Calculated properties

crystal  space group  case  functional  result
MoWO6  P-1  -  rev-vdW-DF2  mixing enthalpy with respect to P21/m MoO<sub>3</sub> and P21/m WO<sub>3</sub> 3.098 meV atom⁻¹
orthorhombic MgCa<sub>3</sub>S<sub>2</sub>O<sub>2</sub>  #65  -  vdW-DF-cx  bulk modulus B 73 GPa
ScSbSe2Te  P1  Br substituting for Te (next to 2 Sb and 1 Sc), 1 in 6  rVV10  calculated widest DOS gap near the Fermi level E<sub>F</sub> 0.643 eV; calculated energy gap between occupied and unoccupied states 0.000 eV
monoclinic InLuI<sub>6</sub>  #5  freestanding sheet, N = 2 layers  mBEEF  electron affinity 4.73 eV